Simulation summary

Crystal & System & Method & Remark & Result \\
\hline
N_O defect in amorphous InGaZnO$_4$ with a low mass density of 5.53 g cm⁻³ & O site originally coordinated by Ga (1.90 Å), two Zn (2.02 and 2.12 Å) and In (2.11 Å) & HSE06 & a learned potential made the glass; not checked against measurements, and a related check on crystals missed; a single hole may be bound too weakly; one site in one model & transition level below conduction band (+1/0) 0.55 eV; transition level below conduction band (0/-1) 1.25 eV; transition level above valence band (+1/0) 2.12 eV; transition level above valence band (0/-1) 1.42 eV \\
amorphous SiO$_2$ with 4.1 OH per 100 Å² of surface & reaction O-H* + HfCpCl3 → O-HfCl3* + CpH (HfCpCl3 = trichloro(cyclopentadienyl)hafnium) at a full inhibitor layer of bis(dimethylamino)dimethylsilane (bound by SiMe2(NMe2)2 + H* → SiC4H12N* + C2H7N; 2.1 per nm²), less one molecule per cell,, 1.45 nm² supercell, gas pressure 10 Pa & transition-state theory on optB88-vdW//r2SCAN+rVV10 & not checked against measurements; one patch of a glass that a learned potential made; the reference layer relaxed to a lower form; the slab has a lower form; with estimated vibrations & log10 of the net rate per site in s⁻¹, ignoring competing reactions (150 °C) -9.1; log10 of the net rate per site in s⁻¹, ignoring competing reactions (250 °C) -7.9; log10 of the net rate per site in s⁻¹, ignoring competing reactions (350 °C) -7.0 \\